| formula | space group | system | method | remark | result |
|---|---|---|---|---|---|
| Na2AgPO4 | I-42m | (100) surface, 9.6 Å film | SevenNet-0 (machine-learned potential) | - | specific surface energy 0.60 J m⁻² |
| WSnS₃Te | Imm2 | (010) face, thickness t = 8.7 Å | DFT-r2SCAN | - | ionisation energy 4.87 eV |
| NaLiZnSe₂ | C2/m | (110) face, thickness t = 3.8 Å | DFT-HSE06 | - | ionisation energy 5.82 eV |
| Ca₄Mg₃ | R3̄ | - | BEEF-vdW | doubtful: it includes the strain energy of another functional's geometry | E_f -0.05 eV atom⁻¹ |
| Li₂ThTl₂S₄ | C2/m | antimony replacing sulfur (SbS) (next to 1 Li), 1-in-16 replacement | GAM | - | net spin magnetization integrated over the cell 1.003 Bohr magnetons; maximum spin magnetic moment on a single atom 0.233 Bohr magnetons |
| FeCuAl | P4/nmm | (100) face, thickness t = 4.4 Å | DFT-r2SCAN | - | vacuum work function 4.09 eV |
| FeNiGa₂ | P4/mmm | zinc replacing iron (ZnFe), 1-in-8 replacement | r2SCAN+rVV10 | doubtful: the cells may be in different spin or electronic states, so their differences needn't come from the stated change | substitution energy E_sub -0.84 eV |
| ordered Sn₀.₁₈₇₅Ge₀.₈₁₂₅ | Cm | - | DFT (LDA) | - | average DOS within approximately ±0.4 eV of the Fermi level 0.126 states/eV per atom |